With HSE06 on r²SCAN+rVV10 geometries, we obtain for Al-doped tetragonal (P42/nmc) HfO2 with Al on 6.25% of cation sites and compensating vacancies on 1.56% of O sites (clamped to the polar phase's (111) plane at +1% biaxial strain, in its own lowest orientation, one quasi-random Hf30Al2O63 cell) (remark: the same calculation in r2SCAN+rVV10 missed its lab check; the tetragonal cell is distorted, and is tetragonal only on average) an energy relative to the polar Pca21 film of 21.5 meV per formula unit.
With r²SCAN+rVV10, we obtain for Hf0.5Zr0.5O2 (Pbcn, SG 60) with scandium at 6.25% of cation sites, charge neutrality being kept by oxygen vacancies at 1.56% of oxygen sites (clamped to the polar phase's (001) plane at -2% biaxial strain, in its own lowest orientation, one quasi-random Hf15Zr15Sc2O63 cell) (remark: not checked against measurements) an energy relative to the polar Pca21 film of 72.3 meV per formula unit.
With r²SCAN+rVV10, we obtain for P21/c ZrO2 with 6.25% of the cations replaced by Y and 6.25% by Nb (clamped to the polar phase's (001) plane at 0% biaxial strain, in its own lowest orientation, one quasi-random Zr28Y2Nb2O64 cell) (remark: not checked against measurements) an energy relative to the polar Pca21 film of -23.9 meV per formula unit.
Calculations on monoclinic ZrO2, space group P21/c, doped with strontium (3.12% of cation sites) and containing 1.56% compensating oxygen vacancies (clamped to the polar phase's (001) plane at 0% biaxial strain, in its own lowest orientation, one quasi-random Zr31SrO63 cell) with PBEsol (remark: not checked against measurements) yield an energy relative to the polar Pca21 film of -34.5 meV per formula unit.
Calculations on polar orthorhombic (Pca21) ZrO2 with Ba on 3.12% of the cation sites and compensating vacancies on 1.56% of the O sites (clamped to the polar phase's (001) plane at -3% biaxial strain, in its own lowest orientation, one quasi-random Zr31BaO63 cell) with r²SCAN+rVV10 (remark: not checked against measurements) yield an energy relative to the polar Pca21 film of -59.9 meV per formula unit.
With HSE06 on r²SCAN+rVV10 geometries, we obtain for polar Pca2₁ orthorhombic HfO2 (clamped to the polar phase's (001) plane at -1% biaxial strain, in its own lowest orientation) (remark: not checked against measurements) an energy relative to the polar Pca21 film of 0.0 meV per formula unit.
With r²SCAN+rVV10, we obtain for HfO2 (polar orthorhombic Pca2₁) doped with Sr on 3.12% of the cation sublattice and charge-balanced by vacancies on 1.56% of O sites (clamped to the polar phase's (111) plane at -3% biaxial strain, in its own lowest orientation, one quasi-random Hf31SrO63 cell) (remark: not checked against measurements) an energy relative to the polar Pca21 film of -0.3 meV per formula unit.
Calculations on antipolar orthorhombic (Pbca) Hf0.5Zr0.5O2 with Ca on 3.12% of the cation sites and compensating vacancies on 1.56% of the O sites (clamped to the polar phase's (001) plane at +2% biaxial strain, in its own lowest orientation, one quasi-random Zr16Hf15CaO63 cell) with r²SCAN+rVV10 (remark: not checked against measurements) yield an energy relative to the polar Pca21 film of -27.0 meV per formula unit.
Calculations on the antipolar Pbca phase of Hf0.5Zr0.5O2 with Gd substituted on 6.25% of the cation sites and 1.56% of the O sites vacant for charge compensation (clamped to the polar phase's (111) plane at 0% biaxial strain, in its own lowest orientation, one quasi-random Hf15Zr15Gd2O63 cell) with r2SCAN (remark: not checked against measurements) yield an energy relative to the polar Pca21 film of -8.8 meV per formula unit.
Calculations on the antipolar Pbca phase of Hf0.5Zr0.5O2 with Y substituted on 6.25% of the cation sites and 1.56% of the O sites vacant for charge compensation (clamped to the polar phase's (111) plane at +3% biaxial strain, in its own lowest orientation, one quasi-random Hf15Zr15Y2O63 cell) with HSE06 on r²SCAN+rVV10 geometries (remark: not checked against measurements) yield an energy relative to the polar Pca21 film of 3.4 meV per formula unit.
Calculations on the antipolar Pbca phase of ZrO2 with Al substituted on 6.25% of the cation sites and 1.56% of the O sites vacant for charge compensation (clamped to the polar phase's (111) plane at -1% biaxial strain, in its own lowest orientation, one quasi-random Zr30Al2O63 cell) with r²SCAN+rVV10 (remark: not checked against measurements; the polar phase is strongly distorted) yield an energy relative to the polar Pca21 film of 1.7 meV per formula unit.
Calculations on orthorhombic antipolar ZrO2 (space group No. 61, Pbca) containing cerium on 6.25% of its cation sites (clamped to the polar phase's (001) plane at -2% biaxial strain, in its own lowest orientation, one quasi-random Zr30Ce2O64 cell) with PBEsol (remark: not checked against measurements) yield an energy relative to the polar Pca21 film of -35.2 meV per formula unit.